Simulation summary

PBEsol on HSE06 geometries predicts that a W_Hf center in ferroelectric orthorhombic hafnium dioxide (charge -3, spin 1/2, about C1 symmetry, nucleus: Hf with 8 O at 2.03 to 2.86 Å, 3.7 Å from the atom with the most spin) (remark: hardly checked against measurements for such a metal; the electron may be partly the host's own; the isotropic part lacks core polarization) has an isotropic component of the ¹⁷⁷Hf hyperfine tensor of 19.1 MHz and a ¹⁷⁷Hf anisotropic hyperfine parameter b (A∥ = a + 2b) of 0.83 MHz.
PBEsol on HSE06 geometries predicts that the W_Hf-F_O associate in hafnium zirconate (HfZrO4) (Pc, No. 7) (polar orthorhombic phase, Hf and Zr in alternate (001) planes, charge +1, spin 1, on the O site with 2 Hf and 1 Zr at a mean 2.11 Å, about C1 symmetry, nucleus: Hf with 7 O at 2.03 to 2.24 Å, 3.42 Å from the atom with the most spin) (remark: hardly checked against measurements for such a metal; the isotropic part lacks core polarization) has an isotropic component of the ¹⁷⁷Hf hyperfine tensor of 11.0 MHz and a ¹⁷⁷Hf anisotropic hyperfine parameter b (A∥ = a + 2b) of 0.49 MHz.